First-principles data

Calculations on HfZrTi2N4 (Cm) (+1.5% uniaxial strain along [010]) with PBEsol yield a near-Fermi-level density of states (DOS, window half-width ≈ 0.2 eV) of 0.400 states/eV per atom, a total energy per atom referenced to zero strain of 2.892 meV per atom and a uniaxial stress (+ tensile, − compressive) of 5.970 GPa.
Calculations on trigonal RhNi₂Al₃ (P3̄m1) with LDA yield a near-Fermi-level density of states (DOS, window half-width ≈ 0.2 eV) of 0.528 states/eV per atom.
Calculations on tetragonal NaMnBi (P4/nmm) ((110) plane strained biaxially by +0.75%) with TASK yield a directionally averaged hole effective mass (harmonic mean) of 0.316 m0 and a maximum site-projected spin moment of 4.339 μ_B. Experimentally, unstrained NaMnBi (PbFCl type, P4/nmm) has an ordered moment of 4.58 μB (for Mn, extrapolated to 0 K).
With r2SCAN, we obtain for MgAuGa (P-62m) (-1% biaxial strain in the (11-20) plane) a relative change in the (112̄0) interplanar spacing of 0.949 %.